DFT results

Crystal	Space group	System	Functional	Remark	Result
Zr5TiN6	C2/m	-	hybrid DFT (HSE06)	-	electronic DOS in a window of about ±0.4 eV centered on the Fermi energy 0.328 states/eV per atom
HgGaTeI	P3m1	sheet, 2L	r2SCAN+D3(BJ)	doubtful	EA 3.71 eV
(110)-oriented Sr3BeN2O surface	P4/mmm	7.9 Å slab	HISS	-	E_vac − E_VBM 3.54 eV
UO2F2	-	sheet	DFT (r2SCAN)	-	E_vac − E_VBM 9.22 eV
PuRuB4	Cmmm	Pu-site W, on 1 of 4 sublattice sites	hybrid DFT (HSE06)	not the ground state	electronic DOS in a window of about ±0.4 eV centered on the Fermi energy 0.200 states/eV per atom; spin polarization ratio near the Fermi energy -11.33 %; M_tot per cell 13.59 Bohr magnetons; maximum local spin moment 4.302 Bohr magnetons
Zr2V3Ir	R-3m	Pt substituting for Ir, 25% Pt	hybrid DFT (HSE06)	doubtful: the average over energy may be far from the value at the Fermi level itself, and can even change the other way	electronic DOS in a window of about ±0.4 eV centered on the Fermi energy 0.471 states/eV per atom
CaAl4	I4/mmm	-	hybrid DFT (HSE06)	-	computed energy band gap 0.00 eV
BaIrPtS2O4	C2	-	DFT (r2SCAN)	-	enthalpy of formation -1.04 eV/atom
Mg2AgAlS4	I-42m	Na substituting for Mg, 1 in 10	DFT (PBEsol)	-	computed widest DOS gap near the Fermi level E_F 2.241 eV; computed energy gap between occupied and unoccupied states 0.000 eV
(10-10)-oriented Rb2NaRhBr6 surface	P-3m1	12.7 Å slab	vdW-DF-cx	-	computed energy band gap 1.63 eV
CdHg2Zn3Te6	P31m	-	MACE-MPA-0 (machine-learned potential)	-	enthalpy of formation -0.37 eV/atom
Fe3Pt13	Amm2	neutral Pt vacancy (site 4 of 7), cell size N_atoms = 32	DFT (PBEsol)	-	electronic DOS in a window of about ±0.4 eV centered on the Fermi energy 1.063 states/eV per atom; spin polarization ratio near the Fermi energy -15.11 %; M_tot per cell 26.13 Bohr magnetons; maximum local spin moment 3.242 Bohr magnetons
V4W	R-3m	(10-11) surface, 10.6 Å film	hybrid DFT (HSE06)	doubtful: it includes the strain energy of another functional's geometry	surface energy γ 2.90 J/m2
Ir10CoNi	Cm	-	DFT (PBEsol)	-	volume 13.6 A^3/atom
SrMoNiP2	I-4m2	-	hybrid DFT (HSE06)	doubtful: a missing or small moment may come from starting with too little spin, or none	electronic DOS in a window of about ±0.2 eV centered on the Fermi energy 0.304 states/eV per atom
FePtPdNi5	P4/mmm	Ni-site Mn (next to 4 Fe and 8 Ni), on 1 of 20 sublattice sites	PET-OMat-S (machine-learned potential)	-	energy of substitution -0.11 eV
Cd2ZnS2Te	P3m1	-	Stillinger-Weber (force field)	-	elastic stiffness coefficient c44 29.49 GPa; Voigt-Reuss-Hill Poisson ratio ν_VRH 0.293; polycrystalline P-wave velocity 4.647 km s⁻¹; v_t (polycrystal) 2.514 km s⁻¹; Debye temperature (elastic) 282.9 K
Pd2In3	P4/mbm	(100) surface, 3.6 Å film	DFT (PBEsol)	-	surface energy γ 1.07 J/m2
TiMoCN	P3	neutral C vacancy, cell size N_atoms = 36	optPBE-vdW	-	electronic DOS in a window of about ±0.4 eV centered on the Fermi energy 0.414 states/eV per atom
La4In3	R-3	(10-10) surface, 8.4 Å film	DFT (LDA)	-	work function 3.32 eV
ordered MoAs0.75P0.25	Pm	As-site Si (site 1 of 3), on 1 of 12 sublattice sites	DFT (PBEsol)	-	electronic DOS in a window of about ±0.4 eV centered on the Fermi energy 0.606 states/eV per atom
Sc5NiAg4	-	(110) film, ca. 9 Å thick, in the ordered crystal's own setting, outermost Ag sites occupied by Cu	DFT (r2SCAN)	-	electronic DOS in a window of about ±0.2 eV centered on the Fermi energy 0.899 states/eV per atom
Y3Te2Se	I4/mmm	-	DFT (r2SCAN)	-	computed energy band gap 0.00 eV
(110)-oriented Rb2TiBr4I2 surface	C2/m	12.4 Å slab	PET-OMAD-S (machine-learned potential)	-	surface energy γ 0.05 J/m2